monoclinic Al₂As₂In₆P₃Sb₃ (space group Cm) by PET-OMAD-S+D3(BJ) (machine-learned potential) -> B0 58 GPa
Cu3Au-type Pt₃Zn by DFT-HSE06 -> B0 234 GPa
tetragonal Cl₃KMn (space group P4/mbm) by PET-OMat-S (machine-learned potential) (remark: not the ground state) -> B0 32 GPa
monoclinic Li₃Lu₃S₅Se (space group Cm) by DFT-PBEsol -> B0 53 GPa
rhombohedral CuPt₂Sc₄Zn (space group R3̄m) by MACE-MPA-0 (machine-learned potential) -> B0 99 GPa
trigonal AgLi₂Pt₉ (space group P3̄m1) by MACE-MPA-0 (machine-learned potential) -> B0 178 GPa
rock salt AmP by DFT-PBEsol -> B0 84 GPa
Ti6V6Mn2Cu (space group Fmmm) by DFT-PBEsol -> B0 163 GPa
tetragonal In₂NiRh₄Zn (space group P4/mmm) by PET-OMat-S (machine-learned potential) -> B0 169 GPa
Ni3Cu5 (space group Cmmm) by EAM (force field) -> B0 129 GPa
TiNbPd14 (space group Cmmm) by MACE-MPA-0 (machine-learned potential) -> B0 173 GPa
tetragonal Mg₂S₃SeZn₂ (space group P4/mmm) by AM05 -> B0 79 GPa